Calculations on Zn2SiO4-III (Pnma) with G0W0 from r2SCAN (with r2SCAN's spin-orbit coupling added) yield a calculated Eg^dir (G0W0+SOC) of 5.76 eV and a calculated offset of the smallest direct gap above the band gap in G0W0 with SOC of 0.00 eV. With DFT-r2SCAN, we obtain for Dy3Co2Ge4 (C2/m) (remark: 4f moments left out) a maximum local magnetic moment of 1.19 μ_B, a μ_0M_s of 0.00 T, a magnitude of the spin polarization at the Fermi level of 0.00 % and an energy change from FM to the most stable non-FM ordering of -21 meV per magnetic atom.